gaseous W(NH2)5 | PBE0-D3(BJ) | dipole moment of the molecule, μ: 0.22 D | highest occupied molecular orbital (HOMO) energy: -5.32 eV | calculated HOMO/LUMO gap, ΔEH-L: 3.99 eV | ZPE: 336.5 kJ mol⁻¹ | standard entropy S° at 298 K: 415 J/(mol K) | harmonic wavenumber of the most intense infrared absorption: 578 cm⁻¹
isolated system of one neutral silicon atom and one neutral nickel atom, positive sign corresponds to δ+ on Ni, lowest electronic state obtained | scalar-relativistic r2SCAN | dipole moment function μ(R) at R = 1.1 Å: -0.55 D | dipole moment function μ(R) at R = 1.2 Å: -0.22 D | dipole moment function μ(R) at R = 1.3 Å: 0.14 D | dipole moment function μ(R) at R = 1.4 Å: -0.11 D | dipole moment function μ(R) at R = 1.5 Å: 0.19 D | dipole moment function μ(R) at R = 1.6 Å: 0.43 D
gaseous SnH2(thf), name: dihydrido(tetrahydrofuran)tin | ωB97M-V without VV10//ωB97X-D3(BJ) | permanent dipole moment (PDM): 4.49 D
gaseous Ru(NMe2)3, name: tris(dimethylamido)ruthenium | ωB97M-V without VV10//ωB97X-D3(BJ) | permanent dipole moment (PDM): 0.00 D
isolated system of one neutral krypton atom and one neutral palladium atom, positive sign corresponds to δ+ on Pd, lowest electronic state obtained | scalar-relativistic r2SCAN | dipole moment function μ(R) at R = 1.3 Å: 1.59 D | dipole moment function μ(R) at R = 1.4 Å: 1.62 D | dipole moment function μ(R) at R = 1.5 Å: 1.52 D | dipole moment function μ(R) at R = 1.6 Å: 1.32 D | dipole moment function μ(R) at R = 1.8 Å: 0.83 D | dipole moment function μ(R) at R = 2 Å: 0.33 D
gaseous ZnEt2 | PBE0-D3(BJ) | dipole moment of the molecule, μ: 0.19 D | highest occupied molecular orbital (HOMO) energy: -6.54 eV | calculated HOMO/LUMO gap, ΔEH-L: 6.18 eV | ZPE: 337.9 kJ mol⁻¹ | standard entropy S° at 298 K: 377 J/(mol K) | harmonic wavenumber of the most intense infrared absorption: 3025 cm⁻¹
gaseous IrH(acac)(cod)Cl, acac: acetylacetonate, cod: 1,5-cyclooctadiene | ωB97X-D3(BJ) | electric dipole magnitude: 5.02 D
gaseous SiF2(OMe), name: difluoro(methoxo)silicon | ωB97M-V without VV10//ωB97X-D3(BJ) | permanent dipole moment (PDM): 2.54 D